First-principles data

* tetragonal CaCuTeF (P4/nmm), biaxially strained by +1.5% in the (001) plane: SevenNet-0 (machine-learned potential) volume per atom 20 Å3/atom
* hexagonal ScTiRh (P-62m): PBEsol E_form -0.6 eV atom⁻¹
* hexagonal Zr6NiGa2 (P-62m), at 2 GPa: r2SCAN (remark: without LO-TO splitting) highest optical phonon frequency at Γ 225 cm-1
* orthorhombic Ga3AlNAs3 (Pmm2), using the Ga3AlNP3 cell parameters: r2SCAN theoretical lowest direct bandgap 0.663 eV
* Zn (R-3m): PBEsol crystal density 7.570 g/cc, mean distance to the closest neighbouring atom 2.601 Å, cell parameter a 2.601 Å, lattice constant c 7.343 Å, ⟨dNN⟩ (Zn site, 12-fold coordination) 2.736 Å [experiment: Zn (hcp, P63/mmc): density 7.14 g/cm³ (293 K)]
* monoclinic Cu10SnGe (C2/m), at 6 GPa: PBEsol N(E) within ~0.4 eV of EF 0.284 states/eV per atom
* orthorhombic indium vanadate (Cmcm), biaxially strained by -1.5% in the (100) plane: DD-r²SCANH theoretical lowest direct bandgap 5.841 eV
* trigonal Hf2Ti3VN6 (P-3m1): PBEsol E_form -1.7 eV atom⁻¹
* monoclinic CaScLiS3 (C2/m): PBEsol volume per atom 19 Å3/atom
* trigonal SnHgS2 (P-3m1): TM E_form -0.4 eV atom⁻¹
* alpha-tin (Fd-3m), biaxially strained by +2.4% in the (001) plane: TM N(E) within ~0.2 eV of EF 0.055 states/eV per atom, energy difference ΔE with respect to the unstrained lattice 5.758 meV/atom, average in-plane stress (tensile positive) 1.120 GPa
* monoclinic Cd3SbClI2 (Pm): MACE-MPA-0 (machine-learned potential) lowest zone-centre optic mode frequency (negative when imaginary) 19.33 cm-1
* rhombohedral Sr2PtAl (R3m): HISS+SOC N(E) within ~0.2 eV of EF 0.651 states/eV per atom, mean magnitude of the group velocity on the Fermi surface 5.109 10⁵ m/s
* hexagonal Y2Co2Te (P-6m2): r2SCAN (remark: doubtful) lowest zone-centre optic mode frequency (negative when imaginary) 89.99 cm-1
* hexagonal LiBeN (P6_3/mmc): PBEsol lowest zone-centre optic mode frequency (negative when imaginary) 206.6 cm-1
* orthorhombic Zn3Cd2In2S8 (F222), biaxially strained by -3.6% in the (001) plane: HSEsol lowest zone-centre optic mode frequency (negative when imaginary) 36.63 cm-1
* cubic perovskite BaMoO3 (Pm-3m), uniaxially strained by -2% along [111]: PBEsol+DMFT largest paramagnetic-state d-shell local moment at long times 0.554 Bohr magnetons, largest instantaneous d-shell magnetic moment 1.795 Bohr magnetons, quasiparticle mass enhancement 1.580
* TiMoNiAu (P4mm): HSE06 N(E) within ~0.2 eV of EF 1.015 states/eV per atom, mean magnitude of the group velocity on the Fermi surface 2.107 10⁵ m/s
* Sr2CoPdN (P4/mmm): HSE06 volume per atom 20 Å3/atom
* Ti3RuZnCd (I4/mmm): PBEsol E_form -0.3 eV atom⁻¹
* hexagonal MoNb4N5 (P-6m2): HSE06 theoretical electronic band gap 0.0 eV
* trigonal Ga4N3As (P3m1), +3% equibiaxial strain in (10-10), other strain components zero: r²SCAN+D3(BJ)-ATM theoretical electronic band gap 0.0 eV
* Sr3Ga2SnSi (Imm2): vdW-DF3-opt2 N(E) within ~0.2 eV of EF 0.309 states/eV per atom
* monoclinic ZrTiSe4 (P2/m): rVV10 minimum distance from Se to its nearest neighbors 2.611 Å, longest Se bond length in the first coordination shell 2.704 Å